First-principles data

monoclinic FeRb$_{3}$Se$_{4}$ (#5) by r2SCAN+rVV10 → minimum Fe–Se interatomic distance 2.32 Å, first-neighbor distance r(Se–Se) 2.39 Å, minimum Rb–Se interatomic distance 3.32 Å
cubic Se$_{3}$SiZr$_{3}$ (#214) by r²SCAN → minimum Zr–Si interatomic distance 2.64 Å, minimum Zr–Se interatomic distance 2.74 Å
Mn2Pd3Pt7 (Fmmm) by r²SCAN → minimum Mn–Pd interatomic distance 2.75 Å, first-neighbor distance r(Pt–Pt) 2.75 Å, minimum Pd–Pt interatomic distance 2.76 Å
K2Pb4Si8O21 (P-1) by r²SCAN → minimum Si–O interatomic distance 1.58 Å, minimum Pb–O interatomic distance 2.25 Å, minimum K–O interatomic distance 2.71 Å
monoclinic As$_{2}$MnS$_{4}$ (#12) by r2SCAN+rVV10 → minimum As–S interatomic distance 2.26 Å, minimum Mn–S interatomic distance 2.54 Å
hexagonal Cl$_{3}$Nd$_{3}$O$_{6}$U (#176) by r²SCAN → minimum U–O interatomic distance 2.09 Å, minimum Nd–O interatomic distance 2.41 Å, minimum Nd–Cl interatomic distance 2.99 Å
orthorhombic FeYZr$_{2}$ (#71) by r²SCAN → minimum Zr–Fe interatomic distance 2.66 Å, minimum Y–Fe interatomic distance 3.05 Å
monoclinic FeNaNbSe$_{3}$ (#11) by r²SCAN → minimum Fe–Se interatomic distance 2.40 Å, minimum Nb–Se interatomic distance 2.59 Å, minimum Na–Se interatomic distance 2.95 Å
monoclinic HfLiNaO$_{3}$ (#15) by r²SCAN → minimum Li–O interatomic distance 2.01 Å, minimum Hf–O interatomic distance 2.08 Å, minimum Na–O interatomic distance 2.26 Å
Ta3Mo2Rh (Cmmm) by r²SCAN → minimum Ta–Mo interatomic distance 2.73 Å, minimum Ta–Rh interatomic distance 2.77 Å
monoclinic F$_{8}$H$_{2}$Na$_{2}$Sn (#12) by r²SCAN → minimum H–F interatomic distance 0.96 Å, minimum Sn–F interatomic distance 1.97 Å, minimum Na–F interatomic distance 2.33 Å
orthorhombic Ni$_{3}$Pt$_{13}$ (#38) by r²SCAN → minimum Ni–Pt interatomic distance 2.68 Å, first-neighbor distance r(Pt–Pt) 2.68 Å